DFT results

| compound | case | theory | remark | core-level Sn 3d binding-energy shift (relative to Sn on Hf's site at charge 0) [eV] |
|---|---|---|---|---|
| m-HfO2 | Sn(Hf)–Zr(Hf) center, charge 0, atom: Sn with 7 O at 2.04 to 2.39 Å, part of the defect | HSE06 ΔSCF on r2SCAN geometries | such values missed their lab check, which had only other elements | 0.00 |